DFT results

| formula | symmetry | case | theory | remark | surface energy γ [J m-2] |
|---|---|---|---|---|---|
| (0001)-oriented AuVS2 surface | P-6m2 | - | GGA-PBE | - | 0.92 |
| (001)-oriented Ce4H(NH2)3N4 surface | Cm | - | r2SCAN+rVV10 | - | 0.32 |
| (02-21)-oriented Mg2HfTa6O11 surface | P-3m1 | - | r²SCAN | may be polar | 1.78 |
| (101)-oriented Th2SbN2 surface | I4/mmm | - | r2SCAN+rVV10 | - | 1.08 |
| (112)-oriented BaPdSn3 surface | I4mm | - | r2SCAN+rVV10 | - | 0.80 |
| Th2TlC2Te2 | C2/m | (001) surface, another cut | r2SCAN+rVV10 | - | 0.55 |
| chalcopyrite CuGaS2 | I-42d | (110) surface | r²SCAN | - | 0.54 |
| Pb2CdO3 | P-3 | (0001) surface | r2SCAN+rVV10 | - | 0.14 |
| (010)-oriented V2BN surface | Cmcm | - | r2SCAN+rVV10 | - | 1.84 |
| (001)-oriented ZrAlSn surface | P4/nmm | - | r²SCAN | - | 0.54 |
| CoBe3 | Pm-3m | (221) surface, no spin | GGA-PBE | - | 2.27 |
| (10-10)-oriented alpha-UO3 surface | P-3m1 | - | r2SCAN+rVV10 | - | 0.66 |
| (110)-oriented Au2HfAl surface | Fm-3m | - | r2SCAN+rVV10 | - | 1.66 |
| (210)-oriented B2 ZrPd surface | - | - | r2SCAN+rVV10 | - | 1.98 |
| (210)-oriented B2 TiBe surface | - | - | r²SCAN | - | 2.83 |
| (031)-oriented Pt2Mo-type MoNi2 surface | Immm | non-spin-polarized | r²SCAN | - | 2.75 |